Calculations on V6TeSe [Pm-3] with RPA@r2SCAN yield a ΔH<sub>mix</sub> relative to V<sub>3</sub>Te (Pm-3n) and V<sub>3</sub>Se (Pm-3n) of 23.48 meV atom⁻¹.

With TM, we obtain for Mo1 S2 Se1 Te1 V1 [Pm] a net spin moment of 0.14 μB/atom.

With r2SCAN+D3(BJ), we obtain for N at the S position (NS) in S1 Zr1 [P4/nmm] (1 in 16) an electronic density of states near the Fermi level (within about 0.4 eV) of 0.485 states/eV per atom.

Calculations on a neutral interstitial H atom (H<sub>i</sub>) in Ba3 Cu2 Rb2 S10 Sb2 [C2/m] (38-atom cell) with HLE16 yield a computed largest energy gap near the Fermi level of 1.852 eV and a computed occupied-unoccupied gap of 0.000 eV.

Calculations on Au1 O6 Sc3(100) surface [P-1] (12.7 Å film) with HSE06 yield a computed direct gap E<sub>g</sub>,dir of 3.775 eV.

With PBEsol, we obtain for a film with its surfaces parallel to the (10-10) planes of V2 W1 (about 11 Å thick ({211} on the underlying cubic axes), with Nb for the outermost V) an electronic density of states near the Fermi level (within about 0.2 eV) of 1.168 states/eV per atom.

Calculations on I at the Te position (ITe) (3-fold site) in Ge2 Se3 Sn2 Te1 [Pm] (1 in 4) with rVV10 yield a substitutional energy of -0.11 eV.

Calculations on As at the O position (AsO) (next to 1 Ge) in Bi2 Ge3 O9 [P6<sub>3</sub>/m] (1 in 18) with r2SCAN yield a M<sub>tot</sub> per cell of 1 μ_B and a highest spin moment of any atom of 0.392 μ_B.

Calculations on S at the O position (SO) (2-fold site) in Cu2 Ir1 O5 [C2/c] (1 in 30) with r2SCAN yield a lattice parameter a of 9.664 Å, a b of 5.372 Å, a lattice parameter c of 7.116 Å, a mean distance between the dopant and its 2 nearest neighbours of 2.191 Å and a per-atom volume change ΔV/V<sub>0</sub> of 2.222 %.

Calculations on As2 Ga3 Sb1(110) surface [Cmc2<sub>1</sub>] (4.0 Å film) with PBEsol yield an ionisation energy of 5.41 eV.

Calculations on neutral antisite In on the Al sublattice (InAl) (site 2 of 2) in Al2 Ga3 In3 P8 [Pm] (32-atom cell) with GW (G0W0 from r2SCAN) yield a computed largest energy gap near the Fermi level of 1.954 eV and a computed occupied-unoccupied gap of 1.954 eV.

With HSE12s, we obtain for Au3 Cu1 [I4/mmm] (remark: doubtful) an electronic density of states near the Fermi level (within about 0.2 eV) of 0.201 states/eV per atom.

Calculations on Au at the Ni position (AuNi) in Hf1 Ni1 Pt2 [P4/mmm] (12.5% Au) with HSE06 yield an electronic density of states near the Fermi level (within about 0.4 eV) of 0.311 states/eV per atom.

Calculations on neutral antisite S on the Se sublattice (SSe) (site 3 of 3) in Pt3 S2 Se3 Te1 [Cm] (27-atom cell, from the pure elements) with r2SCAN+D3(BJ) yield an E<sub>f</sub> of -0.10 eV.

With LAK, we obtain for Al3 Ga1 Li8 Rh4 [P-43m] an electronic density of states near the Fermi level (within about 0.4 eV) of 0.296 states/eV per atom and a ΔH<sub>mix</sub> relative to Li<sub>2</sub>RhGa (F-43m) and Li<sub>2</sub>RhAl (F-43m) of -1.214 meV atom⁻¹.

Calculations on a neutral interstitial O atom (O<sub>i</sub>) in hexagonal Nb<sub>5</sub>Ge<sub>3</sub> (32-atom cell, Ge-rich) with MACE-MPA-0 (machine-learned potential) yield an E<sub>f</sub> of -3.03 eV.